Computed values

(101) surface of α-cristobalite SiO<sub>2</sub> with a single-silanol density of 4.9 nm⁻², etch step (*O)SiF2(CH3) + HCl(g) → *OH + SiClF2(CH3)(g) (HCl breaking the last Si-O back bond), periodic slab with a lateral area of 1.63 nm² by r²SCAN+rVV10 (remark: this method missed its lab check on barriers) -> activation barrier relative to the adsorbed reactants 1.21 eV, relative TS energy (separated reactants = 0) 0.85 eV, reverse barrier height measured from the adsorbed product state 0.76 eV, largest forward energy span between any two states of the reaction profile, including desorption 1.21 eV
Si(100)-(2×1), with one H on each dimer atom, reaction Si-H* + Sb(OEt)3 → Si-Sb(OEt)2* + EtOH (ligand exchange on a hydrogen-ended surface), 1.18 nm² cell by RPBE//r²SCAN+rVV10 (remark: not checked against measurements) -> activation barrier relative to the adsorbed state 0.89 eV, saddle-point energy relative to the separated reactants 1.43 eV, activation energy of the reverse reaction starting from the adsorbed products 0.22 eV
β-Si<sub>3</sub>N<sub>4</sub>(0001) with 6.0 × 10^14 cm⁻² NH<sub>2</sub> and 6.0 × 10^14 cm⁻² NH, etch step (*N)2SiF2 + HCl(g) → (*N)SiClF2 + *NH (HCl breaking the Si-N back bond; once the site has reacted with 1 HF; the site also has a dative bond to *NH2), lateral cell area of 1.50 nm² by RPBE//r²SCAN+rVV10 (remark: r2SCAN+rVV10 missed its lab check on barriers; a higher saddle may lie on the way; a lower path may exist) -> activation barrier relative to the adsorbed state 3.54 eV, transition-state energy vs. reactants at infinite separation 2.99 eV, E<sub>a</sub>,rev 2.28 eV
InP(110) clean surface, reaction WF6 → WF5* + F* (dissociative adsorption), 1.47 nm² slab cell by RPBE//r²SCAN+rVV10 (remark: r2SCAN+rVV10 missed its lab check on barriers) -> activation barrier relative to the adsorbed state 0.71 eV, saddle-point energy relative to the separated reactants 1.10 eV, reverse reaction barrier 0.61 eV, overall activation energy, largest rise from any state to a later one 1.10 eV